DFT results

Compound; Space group; System; Theory; Remark; Result
Pt2SSe3; -; In_Pt (next to 6 Se) in a sheet, sublattice concentration 1/12; r²SCAN+rVV10; doubtful: the moment doesn't fit the electron count, so bands are partly filled on this k-mesh; "total magnetization of the cell 0.887 μ_B; maximum local spin moment 0.104 μ_B"
tetragonal Sr2MnPt3Si4; P-4m2; Ga_Si (site 3 of 3), x_Ga = 25%; TM; -; "average DOS within approximately ±0.4 eV of the Fermi level 0.522 states/eV per atom; near-E_F spin polarization -6.04 %; total magnetization of the cell 2.937 μ_B; maximum local spin moment 3.276 μ_B"